DFT results

With r2SCAN+rVV10, we obtain for LuScO₂I₂ [C2/m] a CB effective mass mn* within the layers of 1.6 m0, a me* (DOS) of 4.2 m0, an electron effective density of states (Nc) at 300 K of 2.2e+20 cm⁻³, an energy difference between the first and second conduction bands of 0.00 eV, an effective mass of holes of 0.85 m0 and an in-plane hole mass of 0.58 m0.
With HSE06, we obtain for InV(BF₄)F₂ [P1] a size of the largest magnetic moment inside any vanadium atomic sphere of 2.19 μB.
With r²SCAN, we obtain for Sc₂NiZnC [P4/mmm] a volume per atom of 15.1 Å³ per atom.
With r2SCAN shifted to the HSE06 gap, we obtain for SrHoCuS₃ [Cmcm] a long-wavelength refractive index of 2.41, a clamped-ion dielectric permittivity ε(∞) of 5.82, a refractive index at a wavelength of 589 nm of 2.55, a Δn (long-wavelength limit) of 0.079, an optical birefringence at 589 nm of 0.089 and a photon energy hν at the 1 per micron onset of direct absorption of 2.93 eV.